zinc monoxide, N_O–V_Zn pair, charge -2, spin 1/2, about Cs symmetry, nucleus: Zn with 1 N at 1.91 Å and 3 O at 1.96 to 2.03 Å, 1.91 Å from the atom with the most spin
functional: DD-PBE0 on HSE06 geometries
remark: the isotropic part lacks core polarization
isotropic ⁶⁷Zn hyperfine coupling a: -30.7 MHz
axial ⁶⁷Zn hyperfine coupling b (A∥ = a + 2b): 2.80 MHz